Task: estimate the DFT (LDA) result for the Co-doped (10$\bar{1}$3)[1$\bar{2}$10] symmetric tilt grain boundary in hcp Ru (occupying Ru lattice sites, 2.25 solutes per nm²) (remark: the functionals differ on the solute's moment).
Answer: Co solute magnetic moment 0.00 μB

Q: What does RPBE on rescaled rev-vdW-DF2 geometries give for one Nb-for-Si substitution 3.1 Å deep in C54-type TiSi$_2$(111) with Si termination (shortest axis a, longest axis c) (remark: the same calculation in rev-vdW-DF2 missed its lab check on pure metals; the clean surface is partly reconstructed)?
A: The E$_{sub}$ (Nb replacing Si, solid Nb and Si as references) is 0.84 eV and the energy change on moving the impurity to this site from an equivalent site 4.4 Å below the surface is -0.56 eV.

Q: What does one-shot HSE06 on r2SCAN+rVV10 orbitals and geometries give for a free-standing (101) film of 8 cation layers cut from polar orthorhombic (Pca21) Hf0.5Zr0.5O2 (polar axis c, Hf and Zr in alternate planes, with 1 H2O taken up on each face and 1 × (H⁺ taken off on the positive face and H⁺ added on the negative face) per 37 Å² cell) (remark: this method missed its lab check; sensitive to the arrangement of H; the k-mesh can miss a band edge)?
A: The bulk-referenced IP on the positive side of the polarization is 7.04 eV and the bulk-referenced ionization potential of the negatively polarized surface is 7.33 eV.

Task: estimate the r2SCAN + T-matrix and Boltzmann transport result for a Ta substitutional on C (Ta$_{C}$) in 4H-SiC in P6$_3$mc (4H phase, Ta displaced from the quasi-cubic C site on relaxation, +1 charge state, 1×10²⁰ defects per cm³, without phonon-electron scattering, isotropic average) (remark: this method missed its lab check on dopants that give free carriers; the defect's scattering is probably a little low).
Answer: κ$_{lat}$(200 K) 141 W/(m·K), κ$_{lat}$(400 K) 82.5 W/(m·K) and κ$_{lat}$(600 K) 63.0 W/(m·K)

Q: What does r2SCAN+rVV10 give for SiMeCl3 adsorbed on Ir(111), with a quarter layer of O in fcc hollows (2×2) (coverage 0.98 per nm², intact) (remark: at best metastable, as a reacted form is lower in r2SCAN+rVV10)?
A: The surface distortion energy is 0.04 eV, the adsorbate distortion energy is 0.06 eV, the interaction energy of the deformed adsorbate and surface is -0.87 eV and the ΔE$_c$,nl on adsorption (nonlocal dispersion term) is -0.50 eV.

Task: estimate the ωB97X-D3(BJ) result for gaseous SbH2Et⁻ (doublet, anion of: ethyldihydridoantimony) (remark: the ion is at best metastable).
Answer: maximum Hirshfeld spin population on a single terminal H atom bonded to the central Sb 0.15 and Hirshfeld spin population on the ethyl ligand 0.28

Task: estimate the r2SCAN+rVV10 result for single Ga atom on freestanding 1T-PtSe$_2$ monolayer with one Se vacancy in the top Se layer (adsorption geometry, approach from the underside).
Answer: Bader charge of Ga 0.57 e, Hirshfeld-partitioned spin magnetization on Ga 0.00 μB, net spin moment 1 μB, minimum Ga–Se separation 2.72 Å and minimum Ga–Pt separation 2.88 Å

Task: estimate the RPBE on rescaled PBEsol geometries result for the (310) facet of WSi$_2$ (C11b structure, unreconstructed, vicinal to (110)) (remark: not checked against measurements).
Answer: γ$_{surf}$ 2.34 J/m^2

Task: estimate the optB88-vdW//rev-vdW-DF2 result for a layer of C$_6$H$_6$ adsorbed on the (001) face of beta-Mo$_2$N terminated by both molybdenum and nitrogen (simulation cell of 1.62 nm² in the surface plane) (remark: not checked against measurements).
Answer: mean adsorption energy per adsorbate at 0.6 per nm² (negative values mean binding) -2.51 eV, mean adsorption energy per adsorbate at 1.2 per nm² (negative values mean binding) -2.52 eV, mean adsorption energy per adsorbate at 1.9 per nm² (negative values mean binding) -2.52 eV and mean adsorption energy per adsorbate at 2.5 per nm² (negative values mean binding) -2.14 eV

Q: What does DFT-r2SCAN give for near-interface N vacancy in Al$_2$O$_3$/GaN(0001) (4.1 Å into GaN from interface 1, Ga-face GaN (0001) / Al$_2$O$_3$, 4-fold Ga coordination) (remark: one site in one model; the same calculation in HSE06 missed its lab check)?
A: The Fermi level position above the GaN VBM where the stable charge state changes between +1 and 0 is 2.29 eV.

Q: What does DFT-HSE06 give for a C vacancy near the interface of SiO2 on 4H-SiC(11-20) (on the 4H-SiC side, 5.3 Å from interface 2, site with 4 Si nearest neighbors) (remark: one site in one model; shallow levels aren't counted)?
A: The favoured charge state with the Fermi energy at the 4H-SiC VBM is 2 e and the stable charge q for a Fermi energy at the 4H-SiC conduction-band edge is -2 e.

Task: estimate the ωB97M-V//ωB97X-D3(BJ) result for gaseous GaMe2(NCO) (name: (isocyanato)dimethylgallium) (remark: not checked against measurements).
Answer: ionization energy without geometry relaxation 9.96 eV, ionization energy (adiabatic) 9.40 eV, EA_ad 0.51 eV and E(neutral) − E(anion) at the anion's equilibrium geometry 1.54 eV

Q: What does ωB97M-V//ωB97X-D3(BJ) give for the gas-phase dissociation Ta(CH2Ph)Cl4⁺ → TaCl4⁺ + CH2Ph (remark: not checked against measurements)?
A: The ΔE$_{diss}$(0 K) is 1.01 eV.

Task: estimate the HSE06 on r2SCAN geometries result for an O atom (bonded to 3 In; 3.46 Å from the defect) at an O vacancy holding two H (charge 0; as two H on metals; the missing O was bonded to 4 In; nearest metals In at 2.0 Å, In at 2.1 Å, In at 2.9 Å, In at 3.2 Å and In at 3.6 Å) in amorphous In$_2$O$_3$ (remark: such values missed their lab check; a learned potential made the glass; the structure isn't a minimum in HSE06).
Answer: C_Q(¹⁷O) 4.59 MHz

Task: estimate the RPBE result for tin at the coincidence-site-lattice interface between copper (111) and tantalum-terminated rock-salt TaN(111) (area per solute 0.72 nm², supercell with 13:9 surface cells, rotation angle 13.9°, in-plane strains in TaN of -2.3% and -2.3%) (remark: the same calculation in r2SCAN missed its lab check; an idealized interface, with no sites tried inside the TaN; the partner has distorted; the conductor would break within itself first).
Answer: change in ideal work of separation per segregant atom, Rice-Wang thermodynamic model, segregant on the Cu fracture surface (negative if embrittling) -0.79 eV

Q: What does optB88-vdW on rev-vdW-DF2 geometries give for an ordered monolayer of the carboxylic acid C7H6O2 (R-COOH → RCOO* + H*, R = phenyl, H* on a surface anion) on bare monoclinic WO3(001) (1.84 molecules per nm², 1 per cell) (remark: this kind of calculation missed its lab check; such changes were mostly too negative; protons moved, so the layer isn't quite the equation's product)?
A: The ΔWF upon coating (vacuum-level offset, band bending not included) is -1.78 eV.

Task: estimate the PBE0-D4//rev-vdW-DF2 result for solid In(C4H10NO)(Me)2 (C4H10NO has SMILES CNCCC[O-]) (molecular crystal, space group P21, 2 formula units per primitive cell, hypothetical packing copied from the Ga analogue) (remark: the same calculation in rev-vdW-DF2 missed its lab check on differences between like compounds; melting and decomposition are ignored; this method overstates metal-organics' vapor pressures, on average over tenfold; the real compound may be bridged, and far less volatile; a very soft mode may overstate the entropy and pressure).
Answer: log₁₀[p$_{vap}$(25 °C)/Pa] -2.8, log₁₀[p$_{vap}$(100 °C)/Pa] 1.1, log₁₀[p$_{vap}$(150 °C)/Pa] 2.9, log₁₀[p$_{vap}$(200 °C)/Pa] 4.3 and sublimation temperature T$_{sub}$ at a vapour pressure of 1 mmHg 400 K

Q: What does ωB97M-V//ωB97X-D3(BJ) give for the gas-phase EI fragmentation WCl(OH) + e⁻ → [W(OH)]⁺ + Cl + 2e⁻ (remark: not checked against measurements; a ground state's spin is unsure)?
A: The 0 K thermochemical threshold energy is 12.42 eV.

Task: estimate the scalar-relativistic r2SCAN result for a free pair of neutral nickel and lead atoms (most stable electronic state found).
Answer: highest occupied molecular orbital (HOMO) energy at r = 1.4 Å -4.31 eV, highest occupied molecular orbital (HOMO) energy at r = 1.5 Å -4.05 eV, highest occupied molecular orbital (HOMO) energy at r = 1.6 Å -4.28 eV, highest occupied molecular orbital (HOMO) energy at r = 1.8 Å -4.58 eV, highest occupied molecular orbital (HOMO) energy at r = 2 Å -4.31 eV and highest occupied molecular orbital (HOMO) energy at r = 2.2 Å -4.29 eV

Task: estimate the r2SCAN-D4//ωB97X-D3(BJ) result for the electron-attachment-induced cleavage of vapor-phase CH$_2$Br$_2$ into neutral CH$_2$Br and the atomic bromine anion (remark: not checked against measurements).
Answer: 0 K thermochemical threshold energy -0.71 eV

Task: estimate the B2GP-PLYP-D3(BJ)//ωB97X-D3(BJ) result for the gas-phase dissociative ionization e⁻ + MeCN → CH2CN⁺ + H + 2 e⁻ (parent molecule: acetonitrile) (remark: this method's mean absolute error is over its lab check's limit).
Answer: 0 K thermochemical threshold energy 14.23 eV

Task: estimate the DFT-r2SCAN result for interstitial As at the Σ5 (001) twist grain boundary in diamond-cubic Si (charge state 0, one solute atom per 1.48 nm²) (remark: not checked against measurements).
Answer: ΔE$_{seg}$ for the lowest-energy segregation site, bulk Si interstitial reference (negative = attractive) -2.08 eV

Task: estimate the r2SCAN+rVV10 result for hydroxylated α-Al$_2$O$_3$(0001) at 15.3 bridging OH per 100 Å² after adsorbing 4.4 HCl per 100 Å² (lateral cell area of 1.37 nm²).
Answer: q_Cl from Bader charge analysis, averaged over added Cl with 1 H in the first coordination shell -0.51 e and mean Cl-H bond length for added Cl bonded to 1 H 1.415 Å

Q: What does HSE06 ΔSCF on r2SCAN+rVV10 geometries give for a C atom (bonded to 2 H and 2 C; one of 2 alike) of intact adsorbed Ru(EtCp)2 on bare monoclinic ZrO2(-111) (coverage 0.75 per nm²) (remark: not checked against measurements)?
A: The core-level C 1s binding-energy shift (relative to C bonded to 2 H and 2 C in gaseous Ru(EtCp)2) is 0.04 eV.